hybrid DFT (HSE06) gives trigonal PtNiCuAl3 (space group P3m1) (-2.4% [1-100] uniaxial strain) a computed band gap of 0.00 eV.
PET-OMat-S (machine-learned potential) gives cubic NbCo2Zn (space group Fm-3m) (biaxial ε∥ = -1.2%, (001) plane) (remark: without LO-TO splitting) a highest zone-center phonon of 228 cm⁻¹.
BEEF-vdW predicts that tetragonal ordered Ga0.75Al0.25P (space group P-4m2) (biaxial ε∥ = +1.5%, (001) plane) has an energy relative to the unstrained cell of 3.413 meV/atom and a mean in-plane stress, positive in tension of 1.845 GPa.
hybrid DFT (HSE06) gives trigonal Ba3Hg2Cd2As4 (space group P-3m1) a density of states within about 0.4 eV of the Fermi level of 0.311 states/eV per atom.
hybrid DFT (HSE06) predicts that rhombohedral B4PAsSb2 (space group R3m) has a computed smallest direct gap of 2.026 eV.
BEEF-vdW gives rhombohedral Tl2Ga2Se3Te (space group R3m) a lowest optical phonon at the zone centre (negative if imaginary) of 12.31 cm⁻¹.
RS-DDH predicts that monoclinic Sr5MgO6 (space group C2/m) (biaxial ε∥ = +3%, (100) plane) has a computed band gap of 5.64 eV.
optB86b-vdW gives hexagonal SrPdAg4 (space group P-6m2) a density of states within about 0.2 eV of the Fermi level of 0.285 states/eV per atom.
MACE-MPA-0 (machine-learned potential) gives tetragonal TiNb2Ga (space group P4_2/mmc) a bulk modulus of 127 GPa.
SevenNet-l3i5 (machine-learned potential) predicts that Ta5V (space group Cmmm) has a formation energy of 0.02 eV per atom.
HSE12s predicts that Al4N3As (space group Pmm2) (on the lattice of Ga4N3As) has a computed band gap of 0.00 eV.
r²SCAN+D3(BJ) predicts that rhombohedral ordered InSe0.75S0.25 (space group R3m) (biaxial ε∥ = +2%, (0001) plane) (remark: without LO-TO splitting) has a highest zone-center phonon of 253 cm⁻¹.
PET-MAD-S 1.6 (machine-learned potential) predicts that monoclinic MgZnHg4Se4Te2 (space group Cm) (under 4 GPa) (remark: without LO-TO splitting) has a highest zone-center phonon of 306 cm⁻¹.
BLYP predicts that tetragonal K3In2Br5 (space group I4/mmm) has a hole mass (harmonic mean over directions) of 0.528 m_e, a shear modulus (Hill average) of 7.92 GPa, a Young's modulus (Hill average) of 20.56 GPa, an elastic constant C11 of 27.01 GPa and an elastic constant C12 of 15.46 GPa.
MVS predicts that PrInSe2 (space group Amm2) has a magnetic moment of 0.53 μB per atom.
PET-OMat-S (machine-learned potential) gives cubic MnGa (space group Pm-3m) (remark: without LO-TO splitting) a highest zone-center phonon of 231 cm⁻¹.